Simulation summary

crystal & space group & functional & remark & enthalpy of mixing ΔH$_{mix}$ from the R$\bar{3}$ end members Pb$_2$O$_3$ and Sn$_2$O$_3$ [meV/atom] \\
\hline
rhombohedral PbSn$_3$O$_6$ & R3, no. 146 & GGA-PBEsol & doubtful: the cell and its end members may not have kept one structure & 126.2 \\